Formula	Space group	Method	Remark	Result	lab value
NaInI4	I-4	LMBJ	doubtful	directional harmonic mean hole mass ⟨1/m_h*⟩⁻¹ 2.012 m0	-
K1 Se3 Sn1	P-1	r2SCAN+D3(BJ)	-	directional harmonic mean hole mass ⟨1/m_h*⟩⁻¹ 1.167 m0	-
ScGeIO6	P312	WC	doubtful: it relaxed to a cell whose proportions differ from the given one's by over 8%	directional harmonic mean hole mass ⟨1/m_h*⟩⁻¹ 1.067 m0	-
Li1 N1 O1 Ti1	P-6m2	WC	-	directional harmonic mean hole mass ⟨1/m_h*⟩⁻¹ 1.140 m0	-
Ag2 Mg1 S3 Se1 Sn1	Cm	LDA	doubtful: the gap is so narrow that the bands may be inverted	directional harmonic mean hole mass ⟨1/m_h*⟩⁻¹ 0.151 m0	-
Cd2HgMgSe4	Pmm2	MS-B86bl	doubtful	directional harmonic mean hole mass ⟨1/m_h*⟩⁻¹ 0.233 m0	-
B1 TlCl	-	PBEsol	-	directional harmonic mean hole mass ⟨1/m_h*⟩⁻¹ 0.408 m0; G_Hill 7.65 GPa; Hill Young's modulus E_H 20.68 GPa; elastic constant C11 51.14 GPa; elastic constant C12 9.43 GPa	TlCl (Pm-3m): hole mass = 0.58 m_e (along [100], polaron mass, X point, parallel to 100, cyclotron resonance), shear modulus = 9.3 GPa, Young's modulus = 24 GPa
BeHgGeSe4	I-4	LDA	-	directional harmonic mean hole mass ⟨1/m_h*⟩⁻¹ 0.208 m0	-